Computed values

cubic SiSb2 (Pa-3)
functional: PBEsol
volumetric mass density: 6.177 g/cm^3
mean NN distance: 2.752 angstrom
lattice constant a: 6.635 angstrom
avg. NN distance at the Sb site (4 neighbors): 2.778 angstrom

tetragonal La6HgInC2 (P4/mmm)
functional: PBEsol
volumetric mass density: 7.145 g/cm^3
mean NN distance: 2.784 angstrom
lattice constant a: 5.150 angstrom
lattice parameter c: 10.28 angstrom
avg. NN distance at the Hg site (12 neighbors): 3.630 angstrom

β-mercury sulfide (F-43m)
functional: PBEsol
volumetric mass density: 7.566 g/cm^3
mean NN distance: 2.550 angstrom
lattice constant a: 5.889 angstrom
avg. NN distance at the S site (4 neighbors): 2.550 angstrom
lab value: density 7.73 g/cm³ (cubic, black, 293 K), a = 5.86 Å (zinc blende)

tetragonal TiWCu2 (P4mm)
functional: r2SCAN
volumetric mass density: 10.69 g/cm^3
mean NN distance: 2.594 angstrom
lattice constant a: 3.143 angstrom
lattice parameter c: 5.640 angstrom
avg. NN distance at the W site (14 neighbors): 2.826 angstrom